Computed values

Q: What does r2SCAN give for the (10-11) surface of Mn3Ge2 (space group R-3m) (8.4 Å film)?
A: The calculated band gap is 0.00 eV.

Q: What does PBEsol give for MgCd2STe2 (space group Cm)?
A: The calculated widest gap near the Fermi level is 0.800 eV and the calculated gap between filled and empty levels is 0.800 eV.

Q: What does PBEsol give for ZrTi3Fe2As3 (space group Amm2)?
A: The formation energy is -0.81 eV per atom.

Q: What does LDA+U give for a (11-20) slab of RbAmO2F2 (space group R-3m) (6.3 Å film)?
A: The electron affinity is 3.97 eV.

Task: estimate the HSE06 result for calcium pyrovanadate (space group C2/m).
Answer: shortest distance between two atoms 1.676 Å

Q: What does PBEsol give for Ba2MgAl3Ge4 (space group P-4m2)?
A: The density of states within about 0.4 eV of the Fermi level is 0.300 states/eV per atom.

Q: What does PET-MAD-S 1.6 (machine-learned potential) give for Mo4Al3SiGe4 (space group Imm2)?
A: The transverse speed of sound in a polycrystal is 4.181 km/s and the elastic Debye temperature is 560.7 K.

Q: What does HSE06 give for a (001) surface slab of TaSn (about 11 Å thick, with Pb for the outermost Sn)?
A: The work function is 3.96 eV.

Task: estimate the r2SCAN result for the neutral helium interstitial in Ag2Cu (space group P4/mmm) (24-atom cell).
Answer: largest shift of a host atom 0.680 Å

Task: estimate the r2SCAN+SOC result for a (100) slab of U2Ru2Sn (space group P4/mbm) (11.2 Å film).
Answer: work function 3.29 eV

Task: estimate the PBEsol result for a (10-10) slab of MgPb3S2Se2 (space group R-3m) (3.6 Å film).
Answer: electron affinity 4.27 eV

Q: What does MS0 give for Sc4BiTe3 (space group I4/mmm) (remark: doubtful: it includes the strain energy of another functional's geometry)?
A: The formation energy is -1.06 eV per atom.

Q: What does PBEsol give for MnCr2TaO8 (space group Cmmm) (remark: not the ground state)?
A: The lowest optical phonon at the zone centre (negative if imaginary) is 96.18 cm⁻¹.

Q: What does PBEsol give for the (11-20) surface of PdAuBi6 (space group R-3) (10.5 Å film)?
A: The surface energy is 0.63 J/m².

Q: What does HSE06 give for the neutral carbon interstitial in Cu6BiO8 (space group Fm-3m) (30-atom cell, from the pure elements) (remark: doubtful: it includes the strain energy of another functional's geometry)?
A: The formation energy is -0.43 eV.

Task: estimate the r2SCAN result for Ge substituting for In (site 1 of 2) in CsInBr3 (space group R-3) (1 in 6).
Answer: substitution energy 1.52 eV